Calculated properties

Q: What does CHGNet 0.3.0 (machine-learned potential) give for barium monoferrite (Fe2BaS4) (+1% uniaxial strain along [100])?
A: The energy relative to the unstrained cell is 0.031 meV/atom and the uniaxial stress, positive in tension is 0.035 GPa.

Task: estimate the PBEsol result for orthorhombic Hf2K2O5 [#52] (-2.25% biaxial strain in the (001) plane) (remark: doubtful).
Answer: energy relative to the unstrained cell 10.95 meV/atom

Task: estimate the PET-OMAD-S (machine-learned potential) result for trigonal ordered Sn0.25Si0.75 [#156] (+3% shear strain between [11-20] and [0001]).
Answer: energy relative to the unstrained cell 1.914 meV/atom and shear stress 0.866 GPa

Q: What does PBEsol give for orthorhombic silica (SiO2) [#46] (-0.75% uniaxial strain along [100])?
A: The energy relative to the unstrained cell is 0.028 meV/atom and the uniaxial stress, positive in tension is -0.087 GPa.